Crystal	Space group	Case	Functional	Remark	Result	lab value
Al3CoRu2	#164	-	AM05	-	mean density of states in a window of roughly ±0.2 eV centred on E_F 0.736 states/eV per atom	-
Na2PtS2	#36	-	PBEsol	without LO-TO splitting	highest optical phonon frequency at Γ 355 cm-1	-
Zr2Ta3Nb3O12	P1	-	r2SCAN	doubtful: two programs disagree under PBEsol	electron band mass 2.56 m₀	-
CsCl-type InPd	-	ε_biax = -2% in the (111) plane	HSE06	-	computed band gap E_g 0.00 eV	unstrained InPd (B2, Pm-3m): band gap 0 eV (a metal, no gap)